First-principles data

r2SCAN meta-GGA gives Au3SnBi (P21/c, No. 14) a states at the Fermi level of 0.37 per eV per atom.
r2SCAN meta-GGA predicts that Sc6Pt2O (P21/c) has a states at the Fermi level of 0.29 per eV per atom.
r2SCAN meta-GGA gives BaAg2Ga (R-3m, No. 166) a states at the Fermi level of 0.51 per eV per atom.
r2SCAN meta-GGA gives Ba2Pt3AuGe4 (P-4m2, No. 115) a states at the Fermi level of 0.49 per eV per atom.
r2SCAN meta-GGA gives SrIrGa3 (I4mm, No. 107) a states at the Fermi level of 0.47 per eV per atom.
r2SCAN meta-GGA predicts that Au2AgGa (P4/mmm, No. 123) has a states at the Fermi level of 0.30 per eV per atom.
r2SCAN meta-GGA predicts that Sc8CoAg2 (Cm, No. 8) has a states at the Fermi level of 0.71 per eV per atom.
r2SCAN meta-GGA gives Ho2Rh3Ge5 (Ibam, No. 72) a states at the Fermi level of 0.44 per eV per atom.
r2SCAN meta-GGA gives BaTaO3 (Pm-3m, No. 221) a states at the Fermi level of 0.23 per eV per atom.
r2SCAN meta-GGA gives MgRuCuGa (F-43m, No. 216) a states at the Fermi level of 0.41 per eV per atom.
r2SCAN meta-GGA predicts that Sc5Cu4Ga (P4/mmm) has a states at the Fermi level of 0.67 per eV per atom.
r2SCAN meta-GGA predicts that Zr2CuGa3 (Fmmm, No. 69) has a states at the Fermi level of 0.34 per eV per atom.